First-principles data

CaZn3Al2 (space group #63) by DFT (r2SCAN) -> average partial charge on calcium by Bader partitioning 1.38 e, average partial charge on zinc by Bader partitioning -1.03 e, average partial charge on aluminum by Bader partitioning 0.85 e
BaCaF4 (space group #141) by DFT (r2SCAN) -> average partial charge on barium by Bader partitioning 1.70 e, average partial charge on calcium by Bader partitioning 1.71 e, average partial charge on fluorine by Bader partitioning -0.85 e
C14H14Au2Cl2FeO2 (space group #2) by r²SCAN+rVV10 -> average partial charge on iron by Bader partitioning 0.86 e, average partial charge on gold by Bader partitioning 0.24 e, average partial charge on hydrogen by Bader partitioning 0.10 e, average partial charge on carbon by Bader partitioning 0.05 e, average partial charge on oxygen by Bader partitioning -1.15 e, average partial charge on chlorine by Bader partitioning -0.57 e
LiV2(PO4)(P2O7) (space group #5) by r²SCAN+U -> average partial charge on lithium by Bader partitioning 0.94 e, average partial charge on vanadium by Bader partitioning 2.05 e, average partial charge on phosphorus by Bader partitioning 3.89 e, average partial charge on oxygen by Bader partitioning -1.52 e
ScRu2Ge2 (space group #139) by DFT (r2SCAN) -> average partial charge on scandium by Bader partitioning 1.68 e, average partial charge on ruthenium by Bader partitioning -0.69 e, average partial charge on germanium by Bader partitioning -0.15 e
In4Ga (space group P4/nbm) by DFT (r2SCAN) -> average partial charge on indium by Bader partitioning 0.10 e, average partial charge on gallium by Bader partitioning -0.39 e
V7Ga3H2 (space group #65) by DFT (r2SCAN) -> average partial charge on vanadium by Bader partitioning 0.58 e, average partial charge on gallium by Bader partitioning -0.89 e, average partial charge on hydrogen by Bader partitioning -0.70 e
SmTiO3Cl (space group #12) by DFT (r2SCAN) -> average partial charge on samarium by Bader partitioning 2.21 e, average partial charge on titanium by Bader partitioning 2.34 e, average partial charge on oxygen by Bader partitioning -1.26 e, average partial charge on chlorine by Bader partitioning -0.78 e
ErAu3 (space group #59) by DFT (r2SCAN) -> average partial charge on erbium by Bader partitioning 1.78 e, average partial charge on gold by Bader partitioning -0.59 e
AuSO4 (space group #15) by DFT (r2SCAN) -> average partial charge on gold by Bader partitioning 1.11 e, average partial charge on sulfur by Bader partitioning 4.04 e, average partial charge on oxygen by Bader partitioning -1.29 e
SrMgRh (space group #189) by DFT (r2SCAN) -> average partial charge on strontium by Bader partitioning 1.22 e, average partial charge on magnesium by Bader partitioning 1.31 e, average partial charge on rhodium by Bader partitioning -2.53 e
RbCrSnCl6 (space group #149) by r²SCAN+U+rVV10 -> average partial charge on rubidium by Bader partitioning 0.89 e, average partial charge on chromium by Bader partitioning 1.68 e, average partial charge on tin by Bader partitioning 1.36 e, average partial charge on chlorine by Bader partitioning -0.65 e